Crystal  System  Functional  Remark  Result
methylated amorphous SiO2 (a model of SiOCH), with 2.8 Si-CH3 and 1.4 OH per nm²  reaction O-[C4H12NSi]* + CoCp2 → O-Co(C5H5)* + [C4H12NSi]C5H5 (CoCp2 = bis(cyclopentadienyl)cobalt) at a full inhibitor layer of bis(dimethylamino)dimethylsilane (bound by SiMe2(NMe2)2 + H* → SiC4H12N* + C2H7N; 0.7 per nm²), 1.45 nm² cell, gas at 10 Pa  transition-state theory on rev-vdW-DF2//r2SCAN+rVV10  not checked against measurements; from a constrained structure, not a true saddle; one patch of a glass that a learned potential made; the slab may have a lower form; with estimated vibrations  log k (base 10, k in s⁻¹) for the surface reaction from the adsorbed state at 250 °C -30.3
H2* + I* → HI* + H* on an Si-terminated Mo3Si(110) slab  -  RPBE//rev-vdW-DF2  the top lies below the separated reactants or products  activation barrier from reactants adsorbed at infinite separation 1.11 eV
intermediate in the aqueous cleavage of the Ge-Si bond of GeH2(SiH3)-SiH3 (a cluster model of SiGe) by water (helped by ethylenediamine)  3 further explicit waters, etchant at 1 mol/L, direct path with no adduct; at this point: with the bond broken and a new group on the center  B3LYP-D4/C-PCM  -  internuclear distance of the scissile Ge–Si bond to the leaving group 4.217 Å; interatomic distance between Ge and O in the new bond 1.837 Å; angle θ between the newly formed bond and the bond to the leaving group (LG) 47 °
F adsorbed on clean RuAl(110), coverage 12.0 nm⁻²  A = 1.00 nm² per surface cell  rev-vdW-DF2//r2SCAN+rVV10  a rebuilt layer, which a real surface needn't reach; r2SCAN+rVV10 missed its lab check on level shifts; r2SCAN+rVV10's magnetism here may be an artefact  work function 5.29 eV; work-function difference, modified minus unmodified surface 0.36 eV
amorphous Al2O3 film surface with an areal OH density of 7.2/nm²  reaction SiH4 → SiH3* + H*, slab cell with a surface area of 1.11 nm²  ωB97M-V//r2SCAN+rVV10  r2SCAN+rVV10 missed its lab check on barriers; one patch of a glass that a learned potential made; the slab has a lower form  TS energy relative to separated reactants 0.59 eV
anatase TiO2 with 4 Al for Ti and 2 O vacancies in 8 formula units  lowest arrangement found, stress-free, space group P1, the ideal anatase cell's axes a ≤ b  PBEsol on r2SCAN+rVV10 geometries  not checked against measurements; the anatase cell is probably only metastable; the anatase cell is partly reconstructed  mean Ti Born charge Z* parallel to a 4.14 e; mean Ti BEC along b 4.43 e; mean cc component of the Born effective charge tensor of Ti 5.38 e; mean Al Born charge Z* parallel to a 3.37 e; mean Al BEC along b 3.04 e; mean cc component of the Born effective charge tensor of Al 3.18 e
CH3CH(CH3)NC on Ni(111)  -  r2SCAN+rVV10//rev-vdW-DF2  the same calculation in rev-vdW-DF2 missed its lab check  formation energy E_f with respect to gaseous CH4, NH3 and H2 3.72 eV
gaseous Mo(OSi(OSiH3)3)(OH)Cl4  -  ωB97X-D3(BJ)  -  dipole moment 1.28 D